Q: What does rev-vdW-DF2 give for Mo5 W1 (100) (space group C2/m, No. 12) (3.8 Å film) (remark: doubtful: it includes the strain energy of another functional's geometry)?
A: The surface energy is 3.32 J m⁻².